Q: What does PBEsol give for the (11-20) surface of GaAlNAs (R3m) (d_slab = 5.3 Å)?
A: The ionization energy is 4.80 eV.

Q: What does PET-MAD-S 1.6 (machine-learned potential) give for MgTiB4 (P6/mmm)?
A: The Hill shear modulus is 147.8 GPa, the Young's modulus E in the Hill approximation is 334.1 GPa, the elastic tensor component C11 is 429.0 GPa, the elastic tensor component C12 is 20.87 GPa, the elastic tensor component C13 is 37.33 GPa and the elastic tensor component C33 is 315.5 GPa.

Task: estimate the r2SCAN+rVV10 result for a S-on-Br substitution (SBr) in RbSn2AsBr2 (P-6m2) (1 of 8 replaced) (remark: doubtful: the moment doesn't fit the electron count, so bands are partly filled on this k-mesh).
Answer: M_tot per cell 0.556 Bohr magnetons and highest spin moment of any atom 0.054 Bohr magnetons

Task: estimate the r2SCAN result for TiWCN (P3m1).
Answer: N(E) within ~0.4 eV of EF 0.164 states/eV per atom, spin polarisation of the electronic states near the Fermi level -10.34 % and highest spin moment of any atom 0.689 Bohr magnetons

Q: What does revPBE give for the (100) surface of SiGe (Iba2) (6.8 Å layer with hydrogen surface passivation) (remark: doubtful: it includes the strain energy of another functional's geometry)?
A: The E_surf with the bulk solid and H2 molecules as reference states is 0.207 J/m².

Task: estimate the WC result for CsRb3Na2O6 (Pmm2) (remark: doubtful: it includes the strain energy of another functional's geometry).
Answer: mixing enthalpy with respect to Pmmn CsRbO2 and Pmmn RbNaO2 28.70 meV atom⁻¹

Task: estimate the revTPSS result for the (100) surface of HfSiO4 (P-42_1m) (d_slab = 4.5 Å).
Answer: E_vac − E_CBM 2.96 eV

Task: estimate the PBE result for MnTiAsSb (P3m1).
Answer: lowest Γ-point phonon frequency excluding acoustic modes (imaginary reported as negative) 145.7 cm-1